Simulation summary

Compound  Symmetry  Case  Functional  Remark  Result
trigonal PbSSeZn  #156  Bi substituting for Pb (4-fold site), site fraction 1/8  hybrid DFT (HSE06)  doubtful  net spin moment of the cell 0.500 μB; largest spin moment on one atom 0.059 μB
In3Ga3Sb2As4  Cm  -  DFT (r2SCAN)  -  volume 28 Å³/atom
trigonal InN3Sc2(10-10)  #164  5.6 Å slab  SCAN  -  work function 2.9 eV
trigonal GeSi2Sn  #156  neutral Si on the Sn site, 36 atoms/cell  RPBE  -  density of states within about 0.4 eV of the Fermi level 0.072 states/eV per atom
monoclinic AsGa10P8Sb  #6  -  SCAN  doubtful: it includes the strain energy of another functional's geometry  energy of mixing from Ga5P4As and Ga5P4Sb in the R3m structure 0.260 meV/atom
Ge4AsS2Cl  Pm  -  rev-vdW-DF2  -  volume 22 Å³/atom
tetragonal SSeSr2  #123  -  SevenNet-l3i5+D3(BJ) (machine-learned potential)  -  energy of mixing from SrS and SrSe in the Fm-3m structure 13.14 meV/atom
gamma titanium aluminide(110)  -  10.0 Å slab  DFT (PBE)  -  mean distance to the nearest neighbour 2.790 Å; distance between the film's outermost nuclei 7.918 Å; shortest distance between two atoms 2.776 Å
rhombohedral CoNi3Si4  #146  -  optB88-vdW  -  density of states within about 0.4 eV of the Fermi level 0.352 states/eV per atom
HfTiC2  R-3m  -  revPBE  -  density of states within about 0.4 eV of the Fermi level 0.152 states/eV per atom
GaAl2B2N5  R3m  Ge substituting for Ga, 1 in 4  DFT (PBEsol)  -  lattice constant a 2.915 Å; lattice constant c 35.89 Å; mean distance from the doped site to its 4 nearest neighbours 1.844 Å; change in volume per atom -0.094 %
rhombohedral CdHgSSe(11-20)  #160  8.5 Å slab  MS2  doubtful: it includes the strain energy of another functional's geometry  surface energy 0.2 J/m2